We ran PET-OMat-S (machine-learned potential) on Ag2 Al6 Mo1 Ni1 in Amm2 and found that its energy of formation is -0.11 eV per atom. We ran BEEF-vdW on Cd1 Hg2 Te3 in P$\bar{3}$m1 (remark: without LO-TO splitting) and found that its top optical phonon is 93 cm⁻¹. When CsAu in Pm-3m (at 2 GPa) is calculated with PBEsol, the birefringence (extraordinary less ordinary index) is 0.000. When Au1 Cu2 In2 Ni1 Ti2 in P$\bar{4}$m2 is calculated with r2SCAN+rVV10, the calculated band gap is 0.00 eV. We ran r2SCAN on ordered MgS$_{0.5}$Te$_{0.5}$ in I$\bar{4}$2d and found that its hole mass (harmonic mean over directions) is 0.901 m_e, its shear modulus (Hill average) is 17.22 GPa, its Young's modulus (Hill average) is 46.16 GPa, its elastic constant C11 is 61.10 GPa and its elastic constant C12 is 41.50 GPa. We ran MACE-MPA-0 (machine-learned potential) on Ga2 Ir2 Mg1 in P4/mbm (under an applied pressure of 6 GPa) and found that its volume is 15.0 Å³ per atom. When ordered YHf$_{1.5}$Ti$_{0.5}$Rh$_3$ in I4mm is calculated with AM05 (remark: doubtful: it includes the strain energy of another functional's geometry), the energy of formation is -0.79 eV per atom. When Al1 La1 O6 Pt1 in P312 (biaxially strained by -1% in the (10$\bar{1}$0) plane) is calculated with vdW-DF3-opt1, the density of states within about 0.2 eV of the Fermi level is 0.876 states/eV per atom. We ran r2SCAN+D3(BJ) on C$_2$H$_4$Sb$_4$ in P2$_1$/c (remark: doubtful) and found that its lattice constant a is 3.616 Å. We ran PBEsol on Fe6 Ga1 Ge2 in P$\bar{6}$2m and found that its transverse speed of sound in a polycrystal is 2.179 km/s and its elastic Debye temperature is 321.6 K. When WCo4Cu in F-43m is calculated with SevenNet-l3i5 (machine-learned potential) (remark: without LO-TO splitting), the top optical phonon is 513 cm⁻¹. We ran r2SCAN+D3(BJ) on RbAlS2 in C2/c (remark: doubtful: it includes the strain energy of another functional's geometry) and found that its energy of formation is -1.57 eV per atom. When Ag2 Cs2 Ni1 Pd1 Se4 in Pmm2 is calculated with HSE06, the energy of formation is -0.50 eV per atom. When PdNiSn4 in P4/mmm is calculated with r2SCAN, the density of states within about 0.2 eV of the Fermi level is 0.385 states/eV per atom. When Ba2 Ca1 O6 Ta1 in C2/m is calculated with MACE-MPA-0 (machine-learned potential) (remark: without LO-TO splitting), the top optical phonon is 713 cm⁻¹. We ran PBEsol+U on ErNiAs in F-43m and found that its volume is 17.8 Å³ per atom. When Pb2ZrTiO6 in P4/mmm is calculated with AM05+U, the volume is 13.3 Å³ per atom. We ran SevenNet-0 (machine-learned potential) on Hf1 N2 Si1 Ti4 in P$\bar{6}$m2 and found that its energy of formation is -1.13 eV per atom. When C10Br8N2 in P21/c is calculated with rVV10, the lowest optical phonon at the zone centre (negative if imaginary) is 16.53 cm⁻¹. We ran HSE06@PBE on antimony selenoiodide (SbSeI) in Pnma ((001) biaxial strain, ε$_∥$ = +2.25%, ε$_⊥$ = 0) and found that its calculated band gap is 2.00 eV. When unstrained SbSeI (Pnma) is measured, the optical gap is 1.63 eV (optical absorption). We ran PET-OMAD-S (machine-learned potential) on In2Al6Sb5As3 in P3m1 (-0.5% biaxial strain in the (0001) plane) and found that its volume is 27.8 Å³ per atom. We ran PBEsol on Mg2Mn2S3Se in R-3m (remark: not the ground state) and found that its net moment is 1.17 μB per atom. When Mo1 Si2 W2 in P4/mbm is calculated with HSE06, the bulk modulus is 268 GPa. We ran HSEsol+SOC on ordered LaScHf$_{0.5}$Zr$_{0.5}$Pt$_2$ in C222 (+4.5% [100]/[001] shear strain) and found that its calculated band gap is 0.00 eV. When Ag1 Cu1 O4 Sc2 in C2/m (under an applied pressure of 4.5 GPa) is calculated with HSE06, the calculated smallest direct gap is 3.785 eV. When Ni1 Pd2 Sn4 in R$\bar{3}$m (+3% [1$\bar{1}$00] uniaxial strain) is calculated with HISS, the density of states within about 0.2 eV of the Fermi level is 0.272 states/eV per atom, the energy relative to the unstrained cell is 3.521 meV/atom and the uniaxial stress, positive in tension is 1.773 GPa. We ran PBEsol on Co3 Ni1 Zr2 in R$\bar{3}$m (biaxially strained by +0.75% in the (10$\bar{1}$0) plane) and found that its density of states within about 0.2 eV of the Fermi level is 1.266 states/eV per atom, its energy relative to the unstrained cell is 1.727 meV/atom and its mean in-plane stress, positive in tension is 2.654 GPa. We ran rVV10 on C$_7$H$_3$F$_2$N in P2$_1$/m (under an applied pressure of 3 GPa) and found that its calculated smallest direct gap is 3.029 eV. When cubic perovskite BaNbO$_3$ in Pm$\bar{3}$m is calculated with PET-MAD-S 1.6 (machine-learned potential), the longitudinal speed of sound in a polycrystal is 6.641 km/s, the transverse speed of sound in a polycrystal is 3.752 km/s and the elastic Debye temperature is 517.9 K. We ran r2SCAN+rVV10 on Cr1 I6 Mn2 in C2/m (biaxially strained by -0.5% in the (001) plane) and found that its lattice constant a is 7.213 Å, its lattice constant b is 4.033 Å, its lattice constant c is 20.60 Å, its density is 5.120 g/cm³, its mean distance to the nearest neighbour is 2.847 Å and its shortest distance from Mn to its first shell of neighbours is 2.884 Å. We ran r2SCAN on SrTaNO2 in Pmc21 (-2% uniaxial strain along [010]) and found that its volume is 13.2 Å³ per atom. When ordered Mg$_{0.25}$Hg$_{0.75}$S in R3m is calculated with r2SCAN, the energy of formation is -0.55 eV per atom.